Calculations on ScZr5C6 (C2/m) with r²SCAN yield a Bader partial charge averaged over Sc sites of 1.73 e, a Bader partial charge averaged over Zr sites of 2.00 e and a Bader partial charge averaged over C sites of -1.95 e.
With r²SCAN, we obtain for tetragonal Ba-Pb compound Ba5Pb3 (I4/mcm) a nearest-neighbour Pb–Pb distance of 3.08 Å and a nearest-neighbour Ba–Pb distance of 3.59 Å.
Calculations on rhombohedral Pb2PoI2 (R-3m) with r2SCAN shifted to the HSE06 gap with spin–orbit coupling yield a long-wavelength refractive index of 3.79, an electronic dielectric constant of 14.3, a n at 589 nm of 4.30, an optical anisotropy Δn in the long-wavelength limit of 0.500, a 589 nm birefringence of 1.104 and a threshold energy for direct absorption of 1 per micrometer of 0.66 eV.
With r2SCAN+U, we obtain for tetragonal barium lanthanum chromium oxide (BaLa2Cr2O7) (I4/mmm) an avg. Bader vol. (Ba) of 20.5 Å^3, an avg. Bader vol. (La) of 18.0 Å^3, an avg. Bader vol. (Cr) of 7.5 Å^3 and an avg. Bader vol. (O) of 12.3 Å^3.
With r²SCAN, we obtain for orthorhombic Zr-Sn compound Zr3Sn (Cmcm) a free-carrier plasma energy without interband screening of 2.85 eV, a minimum Drude plasma frequency over polarization directions of 2.56 eV, an energy of the lowest plasmon mode of 16.34 eV, a solar absorptance α_s (opaque) of 44 %, a light transmittance τ_v of a 10 nm layer of 23 % and a hyperbolic window width of 0.00 eV.
Calculations on rhombohedral ordered Mg0.5Hg0.5Br2 (R-3m) with r2SCAN+rVV10 yield an electron effective mass of 0.80 mₑ.
With r²SCAN, we obtain for cubic Mg3As2 (Ia-3) a density of states effective mass for electrons of 0.51 mₑ, a N_C (300 K) of 9.2e+18 cm⁻³, an energy of the next conduction band above the lowest one of 0.00 eV, a valence-band hole effective mass of 1.1 mₑ, a valence band DOS mass of 3.8 mₑ and a valence band effective density of states N_v at 300 K of 1.8e+20 cm⁻³.
Calculations on triclinic Lu2Te5O13 (P-1) with r2SCAN+rVV10 yield a valence band DOS mass of 3.4 mₑ, a valence band effective density of states N_v at 300 K of 1.6e+20 cm⁻³ and an energy separation between the two highest valence bands of 0.11 eV.